Computed values

Compound, Theory, Result
film of hexagonal RhTe(10-10) on cubic VH2(110), r²SCAN+rVV10, work of separation W_sep 1.64 J/m²; shortest film–substrate distance 2.57 angstrom; contact potential difference Φ(RhTe) − Φ(VH2) 0.856 eV
film of cubic Ir(111) on cubic TiW(111) [bcc (111)], r²SCAN+rVV10, work of separation W_sep 6.25 J/m²; shortest film–substrate distance 2.36 angstrom; contact potential difference Φ(Ir) − Φ(TiW) 2.28 eV
film of hexagonal ZnO(10-10) on cubic BaTe(100), r²SCAN+rVV10, work of separation W_sep 1.35 J/m²; shortest film–substrate distance 2.56 angstrom; interface dipole potential 0.760 eV
film of cubic NaCl(100) on tetragonal PdS(001), r²SCAN+rVV10, work of separation W_sep 0.397 J/m²; shortest film–substrate distance 2.49 angstrom; interface dipole potential -1.69 eV